DFT-PBEsol gives Bi substituting for Zr in Hf3ZrO8 [I-42m] (1 in 5) a net μ_spin per cell of 1 Bohr magnetons and a max. atomic spin moment m_s of 0.145 Bohr magnetons. rev-vdW-DF2 gives Co_C (site 1 of 2) in hexagonal graphite (C) (doped with 2.08% cobalt) (remark: doubtful: the moment doesn't fit the electron count, so bands are partly filled on this k-mesh) a net μ_spin per cell of 0.794 Bohr magnetons and a max. atomic spin moment m_s of 0.176 Bohr magnetons. DFT-r2SCAN gives Cu_Co in Ac2CoO6Sn [C2/m] (on 1 of 4 sublattice sites) (remark: not the ground state) a net μ_spin per cell of 10 Bohr magnetons and a max. atomic spin moment m_s of 2.633 Bohr magnetons. r2SCAN+rVV10 gives S_Cl in Cl6K4Mn [Im-3m] (on 1 of 18 sublattice sites) a net μ_spin per cell of 14 Bohr magnetons and a max. atomic spin moment m_s of 4.563 Bohr magnetons. mBEEF predicts that W substituting for Sb (5-fold site) in stibnite Sb2S3 [Pnma] (1 in 16) has a net μ_spin per cell of 3 Bohr magnetons and a max. atomic spin moment m_s of 1.933 Bohr magnetons. DFT-PBEsol gives W_Gd in M-type GdO4Ta (on 1 of 4 sublattice sites) a net μ_spin per cell of 24 Bohr magnetons and a max. atomic spin moment m_s of 6.870 Bohr magnetons. DFT-PBEsol predicts that V_P (q = 0) (site 3 of 8) in Al5In3P8 [R3m] (supercell of 48 atoms) (remark: doubtful: the moment doesn't fit the electron count, so bands are partly filled on this k-mesh) has a net μ_spin per cell of 0.851 Bohr magnetons and a max. atomic spin moment m_s of 0.080 Bohr magnetons. DFT-PBEsol predicts that a neutral Ga vacancy (site 1 of 3) in Ga2AlN3 [P-4m2] (48-atom cell) (remark: doubtful: the cell, or its vacuum, may be too small for this result) has a net μ_spin per cell of 1 Bohr magnetons and a max. atomic spin moment m_s of 0.367 Bohr magnetons. DFT-HSE06 predicts that Cu_Rh in Pd7Rh [Fm-3m] (on 1 of 4 sublattice sites) (remark: doubtful) has a net μ_spin per cell of 17.96 Bohr magnetons. MS-PBEl gives Br substituting for S (site 2 of 6) in KP2BiS6 [P21] (1 in 24) a net μ_spin per cell of 0.999 Bohr magnetons and a max. atomic spin moment m_s of 0.224 Bohr magnetons. DFT-r2SCAN predicts that Mn_Sn in ilmenite-type O3SnZn (on 1 of 8 sublattice sites) has a net μ_spin per cell of 3 Bohr magnetons and a max. atomic spin moment m_s of 2.654 Bohr magnetons. DFT-PBEsol predicts that Li_Si in Lu2O7Si2 [C2/m] (on 1 of 6 sublattice sites) has a net μ_spin per cell of 3 Bohr magnetons and a max. atomic spin moment m_s of 0.514 Bohr magnetons.